Computed values

AgCdGaTe2Se (Cc, no. 9), (100) biaxial strain, ε∥ = +3%, ε⊥ = 0 / HSE06 / ⟨dNN⟩ 2.624 Å / min. Cd–1NN distance 2.746 Å / maximum first-shell Cd–neighbour separation r_max 2.959 Å
BiTlF6 (Fm-3m) / HSE06 / cell volume per atom 21.5 Å^3/atom
CrB-type vanadium monoboride, -3% [010] uniaxial strain / PBEsol / DOS near EF (about ±0.2 eV) 0.289 states/eV per atom / Fermi velocity averaged over the Fermi surface 3.882 10⁵ m/s / energy difference ΔE with respect to the unstrained lattice 17.50 meV per atom / tension-positive uniaxial stress -21.48 GPa
CaAt2 (P-3m1), +3% biaxial strain in the (0001) plane, other dimensions held / PBEsol / calculated band gap 2.77 eV
PtWS4 (C2/m, no. 12) / r2SCAN+rVV10 / mass per unit volume 7.337 g cm⁻³ / ⟨dNN⟩ 2.405 Å / unit cell dimension a 12.38 Å / lattice parameter b 3.406 Å / cell parameter along the c axis 6.197 Å / interaxial angle β in the conventional cell 118.5 degrees
Ca2AuO2Cl (R-3m, no. 166), -1% (0001) biaxial strain / PBEsol / calculated lowest direct band-gap energy E_dir 2.908 eV
Y6WS12 (R-3), -0.8% biaxial strain in the (0001) plane / HSE06 / electron effective mass 0.79 mₑ
Cs3FeO4 (I4/mmm, no. 139) / SCAN+rVV10 / maximum site-projected spin moment 3.022 μB
Mg4ZnHgAs4 (P3m1, no. 156), -3% [0001] uniaxial strain / PET-MAD-S 1.6+D3(BJ) (machine-learned potential) / cell volume per atom 20.1 Å^3/atom
CoNi2In (I-4m2, no. 119) / r²SCAN / magnetization M 0.62 μB/atom
TaTiNb5Pd (Immm, no. 71) / r²SCAN / unit cell dimension a 6.479 Å / lattice parameter b 6.512 Å / cell parameter along the c axis 6.575 Å / mass per unit volume 9.575 g cm⁻³ / ⟨dNN⟩ 2.824 Å
GdNiIn2 (Cmcm, no. 63) / PBEsol / magnetization M 1.82 μB/atom
Mn2Ni3Au3 (Pmmm, no. 47) / HISS (remark: doubtful: it relaxed to a cell whose proportions differ from the given one's by over 8%) / DOS near EF (about ±0.2 eV) 0.250 states/eV per atom / spin polarization around the Fermi energy -17.76 % / maximum site-projected spin moment 4.530 μB
C5H5Br5 (P21/c, no. 14), under an applied pressure of 8 GPa / r2SCAN+D3(BJ) (remark: without LO-TO splitting) / ω_max(Γ) 3183 cm⁻¹
Pd6TeSe7 (Cm, no. 8) / HSE06 / calculated band gap 0.00 eV
Zr2TiSn2Se10 (P3m1, no. 156) / HSE06+D3 / calculated lowest direct band-gap energy E_dir 1.052 eV